[DFT-PBE] AgPdMg2 [Fm-3m, no. 225]: volume = 17 Å³/atom